{"compound": "monoclinic La6N4SeS", "space_group": "C2/m", "method": "r2SCAN", "electronic density of states near the Fermi level (within about 0.4 eV) [states/eV per atom]": 0.250, "frequency of the highest optical mode at Γ in the computed cell [cm-1]": 368.3, "formation energy referenced to the P-3m1 phases of La3N2S and La3N2Se [meV/atom]": 3.523}